formula	symmetry	functional	B0 [GPa]
orthorhombic HgIn₂Pd₂Pt	No. 26	DFT-r2SCAN	133